ThCo₂Ge₂ (P4/nmm, no. 129) by SevenNet-0 (machine-learned potential) => lowest optical phonon at the zone centre (negative if imaginary) 52.51 cm⁻¹
ordered In₀.₂₅Al₀.₇₅Sb (Pmm2, no. 25) by HSE06 => calculated smallest direct gap 1.460 eV
MgAl3 (Cmmm), +3% biaxial strain in the (001) plane by MEAM (force field) => volume 18.8 Å³ per atom
MnFeNi₆ (P4/mmm, no. 123), +3.6% biaxial strain in the (110) plane by TPSS => net magnetic moment 1.26 μB per atom
CaLa2Hf (P-3m1) by optB88-vdW => density of states within about 0.2 eV of the Fermi level 1.254 states/eV per atom, mean Fermi velocity 2.648 10⁵ m/s
Bi₃Se₄, atomically thin sheet by PBE => formation energy -0.31 eV per atom
Ba2HfRuO6 (P4/mmm), +1.6% biaxial strain in the (001) plane by PBEsol (remark: not the ground state) => density of states within about 0.2 eV of the Fermi level 0.376 states/eV per atom, spin polarisation near the Fermi level -15.75 %, largest spin moment on one atom 1.286 μB, mean in-plane stress, positive in tension 4.628 GPa
Ta₄N (Pm3̄m, no. 221) by PBEsol => density of states within about 0.2 eV of the Fermi level 0.680 states/eV per atom
W₂VCrN₄ (Pmm2, no. 25), +2% uniaxial strain along [100] by PW91 => calculated band gap 0.00 eV
ordered In₂Se₀.₇₅S₀.₂₅ (P3m1, no. 156) by PBE+D3(BJ) => density of states within about 0.4 eV of the Fermi level 0.324 states/eV per atom
InGaAl₂O₆ (R3, no. 146) by mBJ => calculated band gap 4.78 eV
iron palladium (P3m1, no. 156) by PBEsol => lattice constant a 2.668 Å, lattice constant c 8.602 Å, density 10.16 g/cm³, mean distance to the nearest neighbour 2.586 Å, shortest distance from Pd to another atom 2.586 Å